First-principles data

- wurtzite GaN, vacancy-sulfur pair (v_{Ga}–S_{N}), total magnetic moment 1 μB for q = -1 and 0 μB for q = -2: DD-r2SCAN (remark: from an extrapolated curve; such barriers missed their lab check, and real ones can be far lower) classical capture barrier from the configuration-coordinate curves (hole capture at charge -2) 1.20 eV